Computed values

C15 LaRh2, Co replacing Rh, 1 out of 16
functional: r2SCAN+rVV10
density of states within about 0.4 eV of the Fermi energy: 0.710 states/eV per atom

HfIrIn (space group P-62m)
functional: HSEsol
density of states within about 0.2 eV of the Fermi energy: 0.116 states/eV per atom